Rb2Zn3O4 in C2/c by r2SCAN (on a learned potential's structures, which DFT didn't relax again where its forces were small, with any size correction from that potential's own relaxations) -> E$_m$(V_Zn) 0.90 eV
ilmenite-type ZnGeO3 in R-3, ion: Zn, by: vacancy, directions: 1 by r2SCAN (on a learned potential's structures, which DFT didn't relax again where its forces were small, with any size correction from that potential's own relaxations) -> E$_m$(V_Zn) 0.58 eV